Task: estimate the PBEsol on HSE06 geometries result for a Te-for-O substitution (Te_O) in monoclinic zirconia (No. 14) (charge -1, spin 1/2, on the O site with 3 Zr at a mean 2.09 Å, about C1 symmetry, nucleus: Zr with 7 O at 2.04 to 2.30 Å, 3.07 Å from the atom with the most spin) (remark: hardly checked against measurements for such a metal; much of the isotropic part may be the PAW potential's error; the isotropic part is numerically unsure by about 3 MHz; the orbital term is left out, and may be large; the isotropic part lacks core polarization).
Answer: isotropic ⁹¹Zr hyperfine coupling a 22.7 MHz

Q: What does r2SCAN on HSE06 geometries give for a La–Y defect pair (La_Zr–Y_Zr) in ordered Hf0.5Zr0.5O2 (No. 7) (polar orthorhombic phase, Hf and Zr in alternate (001) planes, charge -1, spin 1/2, about C1 symmetry, nucleus: Zr with 7 O at 2.05 to 2.21 Å, 3.11 Å from the atom with the most spin) (remark: this charge is never the stable one; the isotropic part is numerically unsure by about 3 MHz; the isotropic part lacks core polarization; in a test radical the isotropic part was over 25% off the all-electron value)?
A: The isotropic ⁹¹Zr hyperfine coupling a is 4.53 MHz.